According to DFT (PBEsol), polar orthorhombic (Pca21) HfO2 with Y on 3.12% of the cation sites and Ta on 3.12% of the cation sites (stress-free, one quasi-random Hf30YTaO64 cell, single domain, axis 1 the long one and 3 along the polarization as counted from fluorite) (remark: not checked against measurements) has a piezoelectric tensor element e33 of -1.35 C m⁻², a piezoelectric tensor element e31 of -1.61 C m⁻², a piezoelectric tensor element e32 of -1.41 C m⁻², a piezoelectric tensor element e15 of -0.23 C m⁻² and a piezoelectric tensor element e24 of 0.70 C m⁻².

At the r2SCAN+rVV10 level, polar orthorhombic (Pca21) HfO2 with Nb on 3.12% of the cation sites and N on 1.56% of the anion sites (stress-free, one quasi-random Hf31NbO63N cell, single domain, axis 1 the long one and 3 along the polarization as counted from fluorite) (remark: not checked against measurements) shows a piezoelectric tensor element e33 of -1.38 C m⁻², a piezoelectric tensor element e31 of -1.74 C m⁻², a piezoelectric tensor element e32 of -1.54 C m⁻², a piezoelectric tensor element e15 of -0.27 C m⁻² and a piezoelectric tensor element e24 of 0.68 C m⁻².

At the DFT (PBEsol) level, (Zn, Ti)-codoped w-GaN with Zn on 8.33% and Ti on 8.33% of cation sites (single-domain, fully relaxed Ga₄₀Zn₄Ti₄N₄₈ supercell, one special quasi-random structure) (remark: not checked against measurements) shows a piezoelectric tensor element e33 of 0.87 C m⁻², a piezoelectric tensor element e31 of -0.42 C m⁻², a piezoelectric tensor element e15 of -0.24 C m⁻² and an effective piezoelectric stress coefficient e31,f of a clamped film of -0.68 C m⁻².

According to r2SCAN+rVV10, HfO₂:Sn (Pca2₁, Sn on 6.25% of cation sites) ((111) layer strained biaxially by 0%, random alloy modelled by a single Hf₃₀Sn₂O₆₄ SQS, no domain walls, long axis as 1 and polarization direction as 3, fluorite taken as the nonpolar reference) (remark: not checked against measurements) has a piezoelectric tensor element e33 of -1.63 C m⁻², a piezoelectric tensor element e31 of -1.99 C m⁻², a piezoelectric tensor element e32 of -1.56 C m⁻², a piezoelectric tensor element e15 of -0.32 C m⁻² and a piezoelectric tensor element e24 of 0.55 C m⁻².

At the HSE06 hybrid DFT level, B-doped wurtzite AlN with B on 25% of cation sites (single-domain, fully relaxed Al₃₆B₁₂N₄₈ supercell, one special quasi-random structure) (remark: not checked against measurements) shows a piezoelectric tensor element e33 of 1.16 C m⁻², a piezoelectric tensor element e31 of -0.65 C m⁻², a piezoelectric tensor element e15 of -0.18 C m⁻² and an effective piezoelectric stress coefficient e31,f of a clamped film of -1.00 C m⁻².

At the HSE06 hybrid DFT level, La,F-codoped polar orthorhombic Hf₀.₅Zr₀.₅O₂ (Pca2₁) with La on 3.12% of cation sites and F on 1.56% of anion sites (at zero stress, single quasirandom Zr₁₆Hf₁₅LaO₆₃F supercell without domain walls, tensor axes: 1 long axis, 3 along P (P = 0 in fluorite)) (remark: not checked against measurements) shows a piezoelectric tensor element e33 of -1.40 C m⁻², a piezoelectric tensor element e31 of -2.03 C m⁻², a piezoelectric tensor element e32 of -1.58 C m⁻², a piezoelectric tensor element e15 of -0.34 C m⁻² and a piezoelectric tensor element e24 of 0.59 C m⁻².

At the DFT-LDA level, polar orthorhombic (Pca21) HfO2 with Ba on 3.12% of the cation sites and compensating vacancies on 1.56% of the O sites ((001) film at -2% biaxial strain, one quasi-random Hf31BaO63 cell, single domain, axis 1 the long one and 3 along the polarization as counted from fluorite) (remark: not checked against measurements) shows a piezoelectric tensor element e33 of -1.06 C m⁻², a piezoelectric tensor element e31 of -0.76 C m⁻², a piezoelectric tensor element e32 of -1.60 C m⁻², a piezoelectric tensor element e15 of 0.00 C m⁻² and a piezoelectric tensor element e24 of 0.74 C m⁻².

At the r2SCAN+rVV10 level, polar orthorhombic (Pca21) ZrO2 with Ce on 12.5% of the cation sites, with the dopants filling adjacent cation planes in turn, normal to the polar phase's c axis (stress-free, Zr28Ce4O64 cell, single domain, axis 1 the long one and 3 along the polarization as counted from fluorite) (remark: not checked against measurements) shows a piezoelectric tensor element e33 of -1.87 C m⁻², a piezoelectric tensor element e31 of -1.48 C m⁻², a piezoelectric tensor element e32 of -2.11 C m⁻², a piezoelectric tensor element e15 of -0.14 C m⁻² and a piezoelectric tensor element e24 of 0.70 C m⁻².

According to r2SCAN+rVV10, polar Pca2₁ Hf₀.₅Zr₀.₅O₂ containing Y on 6.25% of cation sites together with compensating O-site vacancies on 1.56% of O sites ((111) layer strained biaxially by +3%, random alloy modelled by a single Hf₁₅Zr₁₅Y₂O₆₃ SQS, no domain walls, long axis as 1 and polarization direction as 3, fluorite taken as the nonpolar reference) (remark: not checked against measurements) has a piezoelectric tensor element e33 of -1.92 C m⁻², a piezoelectric tensor element e31 of -3.38 C m⁻², a piezoelectric tensor element e32 of -2.65 C m⁻², a piezoelectric tensor element e15 of -0.45 C m⁻² and a piezoelectric tensor element e24 of 0.76 C m⁻².

According to HSE06 hybrid DFT, HfO₂:Ce (Pca2₁, Ce on 25% of cation sites) (at zero stress, single quasirandom Hf₂₄Ce₈O₆₄ supercell without domain walls, tensor axes: 1 long axis, 3 along P (P = 0 in fluorite)) (remark: not checked against measurements) has a piezoelectric tensor element e33 of -1.16 C m⁻², a piezoelectric tensor element e31 of -1.30 C m⁻², a piezoelectric tensor element e32 of -1.19 C m⁻², a piezoelectric tensor element e15 of -0.20 C m⁻² and a piezoelectric tensor element e24 of 0.58 C m⁻².

At the r2SCAN meta-GGA level, wurtzite GaN with Zn on 25% of the cation sites and Hf on 25% of the cation sites (stress-free, one quasi-random Ga24Zn12Hf12N48 cell, single domain) (remark: not checked against measurements) shows a piezoelectric tensor element e33 of 2.29 C m⁻², a piezoelectric tensor element e31 of -0.45 C m⁻², a piezoelectric tensor element e15 of -0.24 C m⁻² and an effective piezoelectric stress coefficient e31,f of a clamped film of -1.75 C m⁻².

At the r2SCAN+rVV10 level, (Zn, Si)-codoped w-AlN with Zn on 16.7% and Si on 16.7% of cation sites ((0001) monodomain film, in-plane biaxial strain +2%, a single quasi-random Al₃₂Zn₈Si₈N₄₈ configuration) (remark: not checked against measurements) shows a piezoelectric tensor element e33 of 1.55 C m⁻², a piezoelectric tensor element e31 of -0.38 C m⁻², a piezoelectric tensor element e15 of -0.18 C m⁻² and an effective piezoelectric stress coefficient e31,f of a clamped film of -0.85 C m⁻².